Calculated properties

According to DFT (r2SCAN), Hf3ZnN (space group Cmcm) has a plasma frequency ω_p of 3.91 eV, a root-mean-square Fermi velocity of 3.95 ×10⁵ m/s, a ρ_0λ product of 13.8 ×10⁻¹⁶ Ω m², a ħω_p,min of 2.64 eV, a highest plasma frequency ω_p in any direction of 5.42 eV and a resistivity–mean free path product along the best axis of 8.03 ×10⁻¹⁶ Ω m². At the DFT (r2SCAN) level, tetragonal Sn2PdSrGe (space group I4mm, #107) shows a plasma frequency ω_p of 4.13 eV, a root-mean-square Fermi velocity of 7.28 ×10⁵ m/s, a ρ_0λ product of 22.6 ×10⁻¹⁶ Ω m², a ħω_p,min of 3.67 eV, a highest plasma frequency ω_p in any direction of 4.33 eV and a resistivity–mean free path product along the best axis of 21.5 ×10⁻¹⁶ Ω m². According to DFT (r2SCAN), orthorhombic NiHfB4 (space group Pbam, #55) has a plasma frequency ω_p of 3.02 eV, a root-mean-square Fermi velocity of 3.23 ×10⁵ m/s, a ρ_0λ product of 19.2 ×10⁻¹⁶ Ω m², a ħω_p,min of 2.68 eV, a highest plasma frequency ω_p in any direction of 3.48 eV and a resistivity–mean free path product along the best axis of 15.2 ×10⁻¹⁶ Ω m². At the DFT (r2SCAN) level, trigonal Ga2Pt3PdLa2 (space group P3m1, #156) shows a plasma frequency ω_p of 4.62 eV, a root-mean-square Fermi velocity of 6.22 ×10⁵ m/s, a ρ_0λ product of 15.4 ×10⁻¹⁶ Ω m², a ħω_p,min of 3.70 eV, a highest plasma frequency ω_p in any direction of 5.02 eV and a resistivity–mean free path product along the best axis of 13.3 ×10⁻¹⁶ Ω m². According to DFT (r2SCAN), tetragonal Zn2FeV (space group I4/mmm, #139) has a plasma frequency ω_p of 3.61 eV, a root-mean-square Fermi velocity of 3.66 ×10⁵ m/s, a ρ_0λ product of 15.8 ×10⁻¹⁶ Ω m², a ħω_p,min of 3.05 eV, a highest plasma frequency ω_p in any direction of 3.86 eV and a resistivity–mean free path product along the best axis of 14.1 ×10⁻¹⁶ Ω m². At the DFT (r2SCAN) level, Mg2RuAl (space group P4mm) shows a plasma frequency ω_p of 4.71 eV, a root-mean-square Fermi velocity of 6.70 ×10⁵ m/s, a ρ_0λ product of 15.3 ×10⁻¹⁶ Ω m², a ħω_p,min of 4.54 eV, a highest plasma frequency ω_p in any direction of 5.04 eV and a resistivity–mean free path product along the best axis of 13.4 ×10⁻¹⁶ Ω m². According to DFT (r2SCAN), orthorhombic IrSr (space group Cmcm, #63) has a plasma frequency ω_p of 3.50 eV, a root-mean-square Fermi velocity of 5.50 ×10⁵ m/s, a ρ_0λ product of 22.4 ×10⁻¹⁶ Ω m², a ħω_p,min of 2.79 eV, a highest plasma frequency ω_p in any direction of 4.38 eV and a resistivity–mean free path product along the best axis of 14.7 ×10⁻¹⁶ Ω m². At the DFT (r2SCAN) level, ScRh7 (space group Fm-3m) shows a plasma frequency ω_p of 6.86 eV, a root-mean-square Fermi velocity of 5.60 ×10⁵ m/s and a ρ_0λ product of 6.15 ×10⁻¹⁶ Ω m². According to DFT (r2SCAN), Y2IrGa (space group P21/m) has a plasma frequency ω_p of 3.18 eV, a root-mean-square Fermi velocity of 3.23 ×10⁵ m/s, a ρ_0λ product of 17.4 ×10⁻¹⁶ Ω m², a ħω_p,min of 2.44 eV, a highest plasma frequency ω_p in any direction of 3.53 eV and a resistivity–mean free path product along the best axis of 14.3 ×10⁻¹⁶ Ω m². At the DFT (r2SCAN) level, tetragonal Au2YbSi2 (space group I4/mmm, #139) shows a plasma frequency ω_p of 4.77 eV, a root-mean-square Fermi velocity of 6.38 ×10⁵ m/s, a ρ_0λ product of 14.4 ×10⁻¹⁶ Ω m², a ħω_p,min of 4.66 eV, a highest plasma frequency ω_p in any direction of 4.99 eV and a resistivity–mean free path product along the best axis of 12.5 ×10⁻¹⁶ Ω m². At the DFT (r2SCAN) level, VNi2Pt (space group I-4m2) shows a plasma frequency ω_p of 3.96 eV, a root-mean-square Fermi velocity of 3.21 ×10⁵ m/s, a ρ_0λ product of 10.7 ×10⁻¹⁶ Ω m², a ħω_p,min of 3.56 eV, a highest plasma frequency ω_p in any direction of 4.15 eV and a resistivity–mean free path product along the best axis of 9.64 ×10⁻¹⁶ Ω m². According to DFT (r2SCAN), LaFeGe2 (space group P-1) has a plasma frequency ω_p of 1.97 eV, a root-mean-square Fermi velocity of 2.77 ×10⁵ m/s, a ρ_0λ product of 38.4 ×10⁻¹⁶ Ω m², a ħω_p,min of 1.54 eV, a highest plasma frequency ω_p in any direction of 2.20 eV and a resistivity–mean free path product along the best axis of 30.5 ×10⁻¹⁶ Ω m². At the DFT (r2SCAN) level, orthorhombic PtZrMg (space group Pnma, #62) shows a plasma frequency ω_p of 3.24 eV, a root-mean-square Fermi velocity of 3.83 ×10⁵ m/s, a ρ_0λ product of 19.2 ×10⁻¹⁶ Ω m², a ħω_p,min of 3.07 eV, a highest plasma frequency ω_p in any direction of 3.55 eV and a resistivity–mean free path product along the best axis of 15.9 ×10⁻¹⁶ Ω m². At the DFT (r2SCAN) level, MgAu6In (space group Amm2) shows a plasma frequency ω_p of 7.06 eV, a root-mean-square Fermi velocity of 10.8 ×10⁵ m/s, a ρ_0λ product of 11.4 ×10⁻¹⁶ Ω m², a ħω_p,min of 6.59 eV, a highest plasma frequency ω_p in any direction of 7.91 eV and a resistivity–mean free path product along the best axis of 9.17 ×10⁻¹⁶ Ω m². At the DFT (r2SCAN) level, tetragonal IrMg3Y4 (space group P4/mmm, #123) shows a plasma frequency ω_p of 3.45 eV, a root-mean-square Fermi velocity of 3.86 ×10⁵ m/s, a ρ_0λ product of 17.8 ×10⁻¹⁶ Ω m², a ħω_p,min of 3.07 eV, a highest plasma frequency ω_p in any direction of 3.62 eV and a resistivity–mean free path product along the best axis of 16.9 ×10⁻¹⁶ Ω m². According to DFT (r2SCAN), orthorhombic Ga2NiY (space group Cmcm, #63) has a plasma frequency ω_p of 4.01 eV, a root-mean-square Fermi velocity of 5.52 ×10⁵ m/s, a ρ_0λ product of 17.7 ×10⁻¹⁶ Ω m², a ħω_p,min of 3.15 eV, a highest plasma frequency ω_p in any direction of 4.90 eV and a resistivity–mean free path product along the best axis of 11.8 ×10⁻¹⁶ Ω m². At the DFT (r2SCAN) level, La5In3Br (space group P63/mcm) shows a plasma frequency ω_p of 1.59 eV, a root-mean-square Fermi velocity of 2.21 ×10⁵ m/s, a ρ_0λ product of 47.2 ×10⁻¹⁶ Ω m², a ħω_p,min of 1.31 eV, a highest plasma frequency ω_p in any direction of 2.05 eV and a resistivity–mean free path product along the best axis of 29.8 ×10⁻¹⁶ Ω m². At the DFT (r2SCAN) level, hexagonal V4GeC2P (space group P-6m2, #187) shows a plasma frequency ω_p of 4.07 eV, a root-mean-square Fermi velocity of 3.18 ×10⁵ m/s, a ρ_0λ product of 10.9 ×10⁻¹⁶ Ω m², a ħω_p,min of 3.88 eV, a highest plasma frequency ω_p in any direction of 4.16 eV and a resistivity–mean free path product along the best axis of 10.3 ×10⁻¹⁶ Ω m². According to DFT (r2SCAN), tetragonal Sn4AgMg3Sr2 (space group P-4m2, #115) has a plasma frequency ω_p of 4.04 eV, a root-mean-square Fermi velocity of 7.81 ×10⁵ m/s, a ρ_0λ product of 26.6 ×10⁻¹⁶ Ω m², a ħω_p,min of 1.49 eV, a highest plasma frequency ω_p in any direction of 4.84 eV and a resistivity–mean free path product along the best axis of 19.0 ×10⁻¹⁶ Ω m². At the DFT (r2SCAN) level, Ca2MnPd9 (space group P4/mmm) shows a plasma frequency ω_p of 3.99 eV, a root-mean-square Fermi velocity of 3.64 ×10⁵ m/s, a ρ_0λ product of 14.1 ×10⁻¹⁶ Ω m², a ħω_p,min of 3.43 eV, a highest plasma frequency ω_p in any direction of 4.24 eV and a resistivity–mean free path product along the best axis of 12.7 ×10⁻¹⁶ Ω m². At the DFT (r2SCAN) level, Sr6RhAg (space group P-31c) shows a plasma frequency ω_p of 1.65 eV, a root-mean-square Fermi velocity of 2.48 ×10⁵ m/s, a ρ_0λ product of 49.6 ×10⁻¹⁶ Ω m², a ħω_p,min of 1.51 eV, a highest plasma frequency ω_p in any direction of 1.91 eV and a resistivity–mean free path product along the best axis of 38.3 ×10⁻¹⁶ Ω m². According to DFT (r2SCAN), orthorhombic SnSr2Ge (space group Amm2, #38) has a plasma frequency ω_p of 2.48 eV, a root-mean-square Fermi velocity of 5.01 ×10⁵ m/s, a ρ_0λ product of 42.4 ×10⁻¹⁶ Ω m², a ħω_p,min of 1.63 eV, a highest plasma frequency ω_p in any direction of 3.05 eV and a resistivity–mean free path product along the best axis of 29.4 ×10⁻¹⁶ Ω m². According to DFT (r2SCAN), tetragonal AgPd12Hf3 (space group P4/mmm, #123) has a plasma frequency ω_p of 3.71 eV, a root-mean-square Fermi velocity of 5.74 ×10⁵ m/s, a ρ_0λ product of 22.3 ×10⁻¹⁶ Ω m², a ħω_p,min of 2.65 eV, a highest plasma frequency ω_p in any direction of 4.15 eV and a resistivity–mean free path product along the best axis of 18.2 ×10⁻¹⁶ Ω m². At the DFT (r2SCAN) level, U4Al7Si5 (space group I4/mmm) shows a plasma frequency ω_p of 2.25 eV, a root-mean-square Fermi velocity of 2.40 ×10⁵ m/s, a ρ_0λ product of 26.1 ×10⁻¹⁶ Ω m², a ħω_p,min of 2.21 eV, a highest plasma frequency ω_p in any direction of 2.27 eV and a resistivity–mean free path product along the best axis of 25.4 ×10⁻¹⁶ Ω m². According to DFT (r2SCAN), trigonal Zn6PdSr2 (space group P-3m1, #164) has a plasma frequency ω_p of 4.64 eV, a root-mean-square Fermi velocity of 6.16 ×10⁵ m/s, a ρ_0λ product of 15.2 ×10⁻¹⁶ Ω m², a ħω_p,min of 4.23 eV, a highest plasma frequency ω_p in any direction of 4.83 eV and a resistivity–mean free path product along the best axis of 14.3 ×10⁻¹⁶ Ω m². According to DFT (r2SCAN), tetragonal Pd2FeTi (space group P4/mmm, #123) has a plasma frequency ω_p of 4.04 eV, a root-mean-square Fermi velocity of 4.24 ×10⁵ m/s, a ρ_0λ product of 14.6 ×10⁻¹⁶ Ω m², a ħω_p,min of 3.90 eV, a highest plasma frequency ω_p in any direction of 4.31 eV and a resistivity–mean free path product along the best axis of 14.2 ×10⁻¹⁶ Ω m². At the DFT (r2SCAN) level, tetragonal Al5Sc4Y (space group P4/mmm, #123) shows a plasma frequency ω_p of 3.26 eV, a root-mean-square Fermi velocity of 4.61 ×10⁵ m/s, a ρ_0λ product of 22.7 ×10⁻¹⁶ Ω m², a ħω_p,min of 2.91 eV, a highest plasma frequency ω_p in any direction of 3.42 eV and a resistivity–mean free path product along the best axis of 21.0 ×10⁻¹⁶ Ω m². According to DFT (r2SCAN), tetragonal FeSc2 (space group I4/mmm, #139) has a plasma frequency ω_p of 1.85 eV, a root-mean-square Fermi velocity of 2.82 ×10⁵ m/s, a ρ_0λ product of 44.7 ×10⁻¹⁶ Ω m², a ħω_p,min of 1.22 eV, a highest plasma frequency ω_p in any direction of 2.69 eV and a resistivity–mean free path product along the best axis of 22.9 ×10⁻¹⁶ Ω m². According to DFT (r2SCAN), tetragonal ZnNi7P2 (space group I4/mmm, #139) has a plasma frequency ω_p of 4.08 eV, a root-mean-square Fermi velocity of 3.88 ×10⁵ m/s, a ρ_0λ product of 12.8 ×10⁻¹⁶ Ω m², a ħω_p,min of 3.90 eV, a highest plasma frequency ω_p in any direction of 4.42 eV and a resistivity–mean free path product along the best axis of 11.1 ×10⁻¹⁶ Ω m². According to DFT (r2SCAN), La3MgRh8 (space group R3m) has a plasma frequency ω_p of 3.44 eV, a root-mean-square Fermi velocity of 3.85 ×10⁵ m/s, a ρ_0λ product of 16.8 ×10⁻¹⁶ Ω m², a ħω_p,min of 3.07 eV, a highest plasma frequency ω_p in any direction of 3.61 eV and a resistivity–mean free path product along the best axis of 15.3 ×10⁻¹⁶ Ω m². At the DFT (r2SCAN) level, orthorhombic Al5ZnSc2 (space group Pbam, #55) shows a plasma frequency ω_p of 4.97 eV, a root-mean-square Fermi velocity of 7.15 ×10⁵ m/s, a ρ_0λ product of 15.3 ×10⁻¹⁶ Ω m², a ħω_p,min of 4.88 eV, a highest plasma frequency ω_p in any direction of 5.12 eV and a resistivity–mean free path product along the best axis of 13.9 ×10⁻¹⁶ Ω m². At the DFT (r2SCAN) level, triclinic UNi2Na2Se4 (space group P-1, #2) shows a plasma frequency ω_p of 1.16 eV, a root-mean-square Fermi velocity of 2.05 ×10⁵ m/s, a ρ_0λ product of 81.9 ×10⁻¹⁶ Ω m², a ħω_p,min of 0.21 eV, a highest plasma frequency ω_p in any direction of 1.79 eV and a resistivity–mean free path product along the best axis of 38.1 ×10⁻¹⁶ Ω m².